DFT results

According to HSE06 on r²SCAN geometries, the 24 Ga atoms in amorphous InGaZnO4 (cooled at 3 K/ps) (defect-free, quenched sample 5) (remark: such values missed their lab check; a learned potential made the glass) has an avg. ⁷¹Ga QCC magnitude (C_Q, all sites) of 16.2 MHz, a mean absolute ⁷¹Ga quadrupolar coupling constant C_Q over the 19 sites coordinated by 4 O atoms of 17.0 MHz and a mean absolute ⁷¹Ga quadrupolar coupling constant C_Q over the 4 sites coordinated by 5 O atoms of 14.8 MHz.